First-principles data

Within r2SCAN meta-GGA, a neutral Ga vacancy (next to 2 Cu and 3 Ga) in SrCuGa6 (P4/mmm) (32-atom cell) is found to have an electronic DOS in a window of about ±0.4 eV centered on the Fermi energy of 0.268 states/eV per atom.
Within GAM, orthorhombic ScVO4 (Cmcm, No. 63) is found to have a formation energy per atom of -2.51 eV atom⁻¹.
Within DFT (PBEsol), the hexagonal NiCo2Ge2 (11-20) surface (P-6m2, No. 187) (3.9-Å-thick slab) (remark: not the ground state; doubtful) is found to have a spin polarization near EF of -27.57 %.
cubic Cr15Ge (Pm-3m, No. 221) was studied in WC, where its electronic DOS in a window of about ±0.4 eV centered on the Fermi energy equals 0.737 states/eV per atom and its highest spin moment of any atom equals 0.000 μ_B.
Within DFT-LDA, the monoclinic Sc2Se3 (010) surface (P21/m, No. 11) (9.5-Å-thick slab) (remark: doubtful: it includes the strain energy of another functional's geometry) is found to have a surface energy per unit area of 0.84 J m-2.
Within DFT (PBEsol), a slab cut parallel to the (001) plane of MgRuO4 (thickness t ≈ 10 Å (ordered-cell indices), S substitution at the outermost O sites) is found to have a spin polarization near EF of 9.57 % and a highest spin moment of any atom of 1.057 μ_B.
the monoclinic NiCu2Sn4 (001) surface (C2/m, No. 12) (10.3-Å-thick slab) was studied in HSE12, where its calculated band-gap energy equals 0.00 eV.
A neutral Pd-on-Cu antisite (next to 6 Cu and 8 Pd) in Pd6Cu5Ge (Immm) (24-atom cell) was studied in r2SCAN meta-GGA, where its electronic DOS in a window of about ±0.4 eV centered on the Fermi energy equals 0.315 states/eV per atom.
Within DFT-LDA, a neutral S vacancy (site 3 of 5) in a sheet of Sn2PtS5Se (supercell size: 27 atoms) (remark: doubtful) is found to have a conduction band minimum below the vacuum level of 4.89 eV.
Within HSE06 hybrid DFT, a neutral H vacancy in rhombohedral Sr4N2HBr (R-3m, No. 166) (supercell size: 32 atoms) is found to have a calculated max. energy gap near EF of 1.451 eV, a calculated electronic gap between occupied and empty levels of 1.451 eV, a M_tot per cell of 1 μ_B and a highest spin moment of any atom of 0.021 μ_B.
Within AM05, a Sn-for-vanadium substitution in rhombohedral Ti2V2C3N (R-3m, No. 166) (1 of 8 replaced) is found to have an electronic DOS in a window of about ±0.4 eV centered on the Fermi energy of 0.443 states/eV per atom.
Within DFT-LDA, a neutral Ca vacancy in Ca2Pt3AgGe4 (P-4m2) (30-atom cell, from the pure elements) (remark: doubtful: it includes the strain energy of another functional's geometry) is found to have an E_f of 3.74 eV.
the tetragonal Zr4CoPd (101) surface (P4/mcc, No. 124) (6.2-Å-thick slab) was studied in SG4 (remark: doubtful: it includes the strain energy of another functional's geometry), where its surface energy per unit area equals 1.96 J m-2.
Within DFT-LDA, the monoclinic Mg3ZnIn (001) surface (C2/m, No. 12) (9.3-Å-thick slab) is found to have a calculated band-gap energy of 0.00 eV.
Within r2SCAN+D3(BJ), the (010) surface of Ba2IrO3 (Immm) (8.0 Å film) is found to have an electronic DOS in a window of about ±0.2 eV centered on the Fermi energy of 0.414 states/eV per atom.
Within PET-MAD-S 1.6 (machine-learned potential), orthorhombic VW2GeSi5 (Fmm2, No. 42) is found to have a minimum optical phonon frequency ω_min at the Γ point (imaginary modes negative) of 139.3 cm⁻¹.